DFT results

At the DFT (r2SCAN) level, Sr2PdZnGa2 (Ibam) shows a Drude plasma energy ħΩ_p of 3.16 eV, a root-mean-square Fermi velocity of 3.89 ×10⁵ m/s, a product of resistivity and mean free path of 21.0 ×10⁻¹⁶ Ω m², a plasma frequency along the direction where it is lowest of 2.18 eV, a largest principal plasma frequency of 3.65 eV and a ρ × λ (best axis) of 16.3 ×10⁻¹⁶ Ω m².
At the r²SCAN+rVV10 level, C18H18O2 (P-1) shows an E_above_hull of 154 meV atom⁻¹, a cohesion energy of 5.04 eV per atom and a calculated density of 1.28 g/cc.